{"formula": "amorphous In-Ga-Zn oxide (In:Ga:Zn = 5:1:6)", "case": "In atom (neighbours O at 2.16, 2.17, 2.18, 2.20 and 2.31 Å; nearest metal Ga at 2.97 Å; 2.13 Å from the defect) at an O vacancy (charge +1; the missing O was bonded to 1 In, 1 Ga and 2 Zn; nearest metals Ga at 1.6 Å, In at 2.1 Å, Zn at 2.2 Å, Zn at 2.9 Å and Zn at 2.9 Å)", "xc": "r2SCAN meta-GGA", "remark": "not checked against measurements; a learned potential made the glass; it may ionize in a larger cell; this method's Ga and In couplings were 30 to 70% too small in two measured radicals; the isotropic part lacks core polarization; this form is never the stable one in HSE06", "isotropic ¹¹⁵In hyperfine coupling [MHz]": 1324, "principal ¹¹⁵In hyperfine value (smallest in size) [MHz]": 1272, "principal ¹¹⁵In hyperfine value (middle in size) [MHz]": 1274, "principal ¹¹⁵In hyperfine value (largest in size) [MHz]": 1427}
{"formula": "polar orthorhombic (Pca21) ZrO2 with Sr on 3.12% of the cation sites and compensating vacancies on 1.56% of the O sites", "case": "(111) film at -2% biaxial strain, one quasi-random Zr31SrO63 cell, uniform polarization reversal with oxygen crossing the cation planes, through Pbcm", "xc": "r2SCAN meta-GGA", "remark": "not checked against measurements", "switching barrier [meV per formula unit]": 125.3, "energy of the reversed state relative to the start, with the dopants left in place [meV per formula unit]": -1.1, "spontaneous polarization (half the charge switched along c) [μC/cm²]": 63.7}
{"formula": "clean ruthenium (0001) surface", "case": "reaction HfCp(NMe2)3 → C11H22HfN3* + H* (by C-H scission; HfCp(NMe2)3 = (cyclopentadienyl)tris(dimethylamido)hafnium) at a full inhibitor layer of 1,2,4-triazole (bound by triazole → C2H3N3*; 3.8 per nm²), 1.57 nm² periodic slab model", "xc": "optB88-vdW//r²SCAN+rVV10", "remark": "not checked against measurements", "transition-state energy (relative to the separated reactants) [eV]": 0.21, "activation barrier (from the adsorbed state) [eV]": 1.30, "shift of the transition-state energy by the inhibitor (inhibited less uninhibited surface, each at its best site) [eV]": 2.39, "reaction energy (from the separated reactants to the adsorbed products) [eV]": 0.09}
{"formula": "the gas-phase dissociative ionization e⁻ + iPr-amd → (CH3)2CHNCNCH(CH3)2 + CH3⁺ + 2 e⁻", "case": "parent molecule: the neutral radical of the N,N'-diisopropylacetamidinato ligand", "xc": "PBE0-D3(BJ)//ωB97X-D3(BJ)", "remark": "not checked against measurements", "thermochemical threshold energy at 0 K [eV]": 11.11}
{"formula": "bare Si(001)-2×1", "case": "band of the Si-Si stretch of SiH3 bonded to Si (one mode per cell) at the reacting site after the step Si2H6(g) → Si2H5* + H* (at neighbouring atoms of two dimers in one row (bare Si and bare Ge)), slab model with a cell area of 2.4 nm²", "xc": "rev-vdW-DF2", "remark": "the product may have lower forms", "harmonic wavenumber [cm-1]": 420}
{"formula": "the gas-phase dissociation SiHF2⁺ → SiF2⁺ + H", "xc": "ωB97M-V//ωB97X-D3(BJ)", "remark": "not checked against measurements", "dissociation energy at 0 K [eV]": 4.08}
{"formula": "an adatom of Cl on free-standing monolayer PdSe2 (pentagonal)", "xc": "dielectric-dependent range-separated hybrid r²SCAN", "most stable charge with Fermi level in mid gap [e]": 0.00, "highest stable charge [e]": 1, "lowest stable charge [e]": -1}
{"formula": "an isolated pair of neutral Si and Br atoms", "case": "lowest electronic state found, head-on collision, by centre-of-mass energy", "xc": "scalar-relativistic MP2", "remark": "not checked against measurements", "distance of closest approach (at 1000 eV) [Å]": 0.502, "distance of closest approach (at 3000 eV) [Å]": 0.3284}
{"formula": "Mo(CO)₆* dissociation into Mo(CO)₅* and CO* on O-precovered Mo(110) (4.6 O/nm²)", "case": "periodic surface cell of 1.75 square nanometres", "xc": "harmonic transition-state theory on rev-vdW-DF2", "remark": "this method missed its lab check on clean surfaces' barriers; may be too fast, as any rise to the separated fragments isn't counted", "log10 of the forward rate constant in s⁻¹ (200 °C)": 9.2, "log10 of the forward rate constant in s⁻¹ (300 °C)": 9.7, "log10 of the forward rate constant in s⁻¹ (400 °C)": 10.1, "log10 of the reaction probability per collision from the gas (300 °C, if the layer doesn't block it)": 0.0}
{"formula": "gas-phase dissociative electron attachment e⁻ + Mo(EtCp)2H → Mo(EtCp)2⁻ + H", "xc": "ωB97M-V//ωB97X-D3(BJ)", "remark": "not checked against measurements", "thermochemical threshold energy at 0 K [eV]": 2.17}
{"formula": "TeO₂⁻ + OH channel of dissociative attachment to TeO₂(OH) in the gas phase", "xc": "PBE0-D3(BJ)//ωB97X-D3(BJ)", "remark": "not checked against measurements", "thermochemical threshold energy at 0 K [eV]": -0.65}
{"formula": "Si2N2O", "sg": "Cmc21", "case": "B on Si's site next to a vacancy of N, charge 0, C1 symmetry, local vibrational mode: the 2nd highest of 2, mostly of atoms other than the defect's B, in a phonon gap", "xc": "HSE06 at r²SCAN's lattice", "remark": "its lab check passed, but had no case like this; may lie within the host's longitudinal optical band", "harmonic wavenumber [cm-1]": 795}
{"formula": "dissociation of ScH₂⁻ into ScH⁻ and H in the gas phase", "xc": "ωB97M-V//ωB97X-D3(BJ)", "remark": "not checked against measurements; spin-contaminated", "dissociation energy at 0 K [eV]": 2.76}
{"formula": "perovskite phase of LaScO₃", "case": "fully relaxed Pnma, axes apc ≤ bpc ≤ cpc, single-domain response at 0 K and constant strain", "xc": "r²SCAN+rVV10 with PBEsol's Born charges and ε∞", "lowest principal static permittivity": 28.8, "middle principal static permittivity": 29.8, "highest principal static permittivity": 30.6}
{"formula": "AlCl3 adsorbed on bare diamond(100), with symmetric dimers (2×1)", "case": "coverage 0.99 per nm², intact", "xc": "HSE06-D3//r²SCAN+rVV10", "remark": "the same calculation in r2SCAN+rVV10 missed its lab check; partly dissociated, with a bond stretched by over 18%", "adsorption energy (against half a free Al2Cl6 molecule) [eV]": -1.74}
{"formula": "aqueous conversion of [Ru(HO2)(OH)3(H2O)2] (octahedral, triplet, ligand bound by 1 O, protonated at O) to [Ru(HO2)(OH)3(H2O)2] (octahedral, singlet, ligand bound by 1 O, protonated at O)", "case": "ligand, in any protonation state: peroxide", "xc": "ωB97M-V/SMD//B3LYP-D4 with no outer waters", "remark": "not checked against measurements", "standard Gibbs energy change at 25 °C [kJ/mol]": 15.5}
{"formula": "rutile magnesium fluoride", "sg": "P4₂/mnm, #136", "case": "Alᵢ", "xc": "DD-RSH-CAM", "remark": "a lower state may be missing; the host's gap may be too wide; this method missed its lab check", "transition level above valence band (+3/+1) [eV]": 9.89, "transition level below conduction band (+3/+1) [eV]": 4.31}
{"formula": "reaction Ni(tmeda)Cl2* + Si* → Ni(tmeda)Cl* + SiCl* on Ni-terminated δ-Ni2Si(100) (axes b < a < c)", "case": "tmeda: tetramethylethylenediamine", "xc": "rev-vdW-DF2", "remark": "this method puts whole depositions too far uphill; the surface itself rearranges", "reaction energy (each species adsorbed separately) [eV]": -1.16}
{"formula": "hydroxylated bixbyite In₂O₃(111) substrate with 3.4 × 10¹⁴ bridging OH groups/cm²", "case": "C atom (in C6H6N; bonded to N and 2 C) of the adsorbed product of the step OH* + aniline → NHPh* + H2O, surface coverage 0.56 nm⁻²", "xc": "r²SCAN on r²SCAN+rVV10 geometries", "remark": "the product may have lower forms", "Bader charge of C (ground state) [e]": 0.48, "Bader charge of C (with the core hole, counting its charge) [e]": -0.78, "adsorbate's gain of Bader electrons with the core hole (which overstates the charge transfer)": 0.25}
{"formula": "(101) surface of α-cristobalite SiO₂ with a single-silanol density of 4.9 nm⁻²", "case": "Hf atom (in C2H7HfO2S; bonded to 2 O and S, and to 2 O of the surface) of the adsorbed product of the step O-Hf(OMe)3* + H2S → O-Hf(OMe)2(SH)* + MeOH (earlier: Hf(OMe)4 monomer binds at O-H and loses OMe as MeOH), surface coverage 0.61 nm⁻²", "xc": "r²SCAN ΔSCF on r²SCAN+rVV10 geometries", "remark": "its lab check passed, but had no case like this; its calibration, in a metal, may not carry over; the product may have lower forms; less sure for a transition metal in a compound", "core-level Hf 4f7/2 binding energy (from the vacuum level of the adsorbate-free surface, calibrated to one measured line) [eV]": 22.20}
{"formula": "BH₃ precursor or reactant on a fluorinated α-Al₂O₃(0001) surface with 15.3 bridging fluorine atoms per nm²", "case": "coverage 0.73 × 10¹⁴ cm⁻², molecular state", "xc": "rev-vdW-DF2//r²SCAN+rVV10", "remark": "not checked against measurements", "adsorption energy (against half a free B2H6 molecule) [eV]": 0.84}
{"formula": "non-crystalline In–Ga–Zn oxide with [In]:[Ga]:[Zn] = 2:2:1", "case": "O atom (bonded to 1 In and 2 Ga; 2.82 Å from the defect) at interstitial H (charge -1; as a hydroxyl; nearest metals Ga at 2.3 Å, In at 2.6 Å, In at 2.7 Å, Ga at 2.7 Å and In at 2.9 Å)", "xc": "HSE06 on r²SCAN geometries", "remark": "such values missed their lab check; a learned potential made the glass; the structure isn't a minimum in HSE06; metals trap two of the electrons, and in HSE06 such forms are almost never as stable as charge +1", "quadrupole coupling C_Q of ¹⁷O [MHz]": 5.23}
{"formula": "bare Cu(100) substrate", "case": "ordered monolayer of the alkyne C14H26 (R-C≡CH → RCC* + ½ H2, R = dodecyl), coverage 5.26 molecules nm⁻², 2 per surface cell", "xc": "BEEF-vdW on rev-vdW-DF2 geometries", "remark": "not checked against measurements", "reaction energy per molecule (from the uncoated surface and the gas, negative if favourable) [eV]": -1.34, "work function of the uncoated surface [eV]": 4.73}
{"formula": "freestanding (111)-oriented ZrO₂ thin film 5 cation layers thick, cut from the ferroelectric orthorhombic Pca2_1 phase", "case": "polar axis ∥ c, surface O-to-F exchange (2 F per O) at a coverage of 2 exchanged O per 46 Å² on each face", "xc": "r²SCAN+rVV10", "remark": "not checked against measurements; it may have no barrier to the lower form; only metastable", "mean cation Bader charge in cation layer 1 (counted from the polarization's positive face) [e]": 2.70, "mean cation Bader charge in cation layer 2 (counted from the polarization's positive face) [e]": 2.68, "mean cation Bader charge in cation layer 3 (counted from the polarization's positive face) [e]": 2.68, "mean cation Bader charge in cation layer 4 (counted from the polarization's positive face) [e]": 2.68, "mean cation Bader charge in cation layer 5 (counted from the polarization's positive face) [e]": 2.71}
{"formula": "perovskite phase of SrZrO₃", "case": "epitaxial (001) film, in-plane biaxial strain of +1%, orthorhombic Pnma, pseudocubic cell with a ≤ b", "xc": "r²SCAN+rVV10", "remark": "not checked against measurements", "lattice constant a [Å]": 4.141, "lattice constant b [Å]": 4.141, "lattice constant c [Å]": 4.069, "volume per formula unit [Å³]": 69.79, "mean bond angle at the anions that join octahedra [degrees]": 156.1}
{"formula": "fivefold-coordinated site on GaF₃(011̄2)", "case": "ligand transfer F* + AlCl(CH3)2 → CH3* + AlFCl(CH3), which hands CH3 to a top Ga atom (originally bonded to 5 F), in-plane supercell area: 2.01 nm2", "xc": "transition-state theory on ωB97M-V//r²SCAN+rVV10", "remark": "r2SCAN+rVV10 missed its lab check on barriers; the products lie above the transition state", "log10 of the rate constant of crossing the barrier in s⁻¹ (from the adsorbed state, 150 °C)": 6.9, "log10 of the rate constant of crossing the barrier in s⁻¹ (from the adsorbed state, 250 °C)": 7.8, "log10 of the rate constant of crossing the barrier in s⁻¹ (from the adsorbed state, 350 °C)": 8.3}
{"formula": "the reaction Mo(HN(CH3)2)(N(CH3)2)2(NH)* → Mo(N(CH3)2)2(NH)* + HN(CH3)2* on Mo/N-terminated β-Mo2N(001)", "xc": "r²SCAN+rVV10//rev-vdW-DF2", "remark": "the same calculation in rev-vdW-DF2 missed its lab check; the barrier may be too low, as DFT didn't follow the whole path", "activation barrier from the adsorbed reactant [eV]": 1.10}
{"formula": "initially bare rutile TiO2(110), after replacing 7.8 O per nm² by 2 F each", "case": "reaction O(surface) + 2 HF(g) → 2 F(surface) + H2O(g), 1.15 nm² cell", "xc": "HSE06//r²SCAN+rVV10", "remark": "not checked against measurements; a rebuilt layer, which a real surface needn't reach; sensitive to the slab's thickness", "mean reaction energy (from zero up to this coverage) [eV]": -1.19, "mean reaction energy (from 5.2 per nm² up to this coverage) [eV]": -1.02}
{"formula": "a-GaZnO (Ga:Zn = 2:1)", "case": "O atom (bonded to 2 Ga and 2 Zn at 1.83 to 2.19 Å), no defects, quench #1", "xc": "r2SCAN meta-GGA", "remark": "such values missed their lab check; a learned potential made the glass; the sign means little, as η is near 1", "quadrupole coupling C_Q of ¹⁷O [MHz]": 3.67, "field-gradient asymmetry η": 0.99}
{"formula": "monoclinic hafnium oxide", "sg": "P2₁/c, #14", "case": "Coᵢ, charge 0, spin 1/2, about C1 symmetry, nucleus: O with 1 Co at 2.16 Å and 4 Hf at 2.18 to 2.29 Å, 2.16 Å from the atom with the most spin", "xc": "HSE06 hybrid DFT", "isotropic ¹⁷O hyperfine coupling a [MHz]": -35.9, "axial ¹⁷O hyperfine coupling b (A∥ = a + 2b) [MHz]": -6.51, "quadrupole coupling eQVzz/h of ¹⁷O [MHz]": -1.30, "field-gradient asymmetry η": 0.55, "net spin on the atom (in its Voronoi cell) [electrons]": 0.027, "net s spin on the atom (in its PAW sphere) [electrons]": 0.004}
{"formula": "rhodium (Rh)", "sg": "Fm3̄m, #225", "case": "Fᵢ", "xc": "DFT (PBEsol)", "remark": "not checked against measurements; may not be converged with the cell's size", "formation energy relative to that of F's most stable site [eV]": 1.57}
{"formula": "Zr₂Ni₃Si₄", "sg": "Cmce, #64", "case": "r2SCAN cell and atomic positions, with b > c > a", "xc": "r²SCAN + SOC", "ballistic conductance per area (across the (001) plane) [×10¹⁵ S/m²]": 0.373, "ballistic conductance per area (across the (100) plane) [×10¹⁵ S/m²]": 0.436, "ballistic conductance per area (across the (010) plane) [×10¹⁵ S/m²]": 0.242, "ballistic conductance per area (across the (110) plane) [×10¹⁵ S/m²]": 0.426, "ballistic conductance per area (across the (101) plane) [×10¹⁵ S/m²]": 0.417, "ballistic conductance per area (across the (011) plane) [×10¹⁵ S/m²]": 0.356}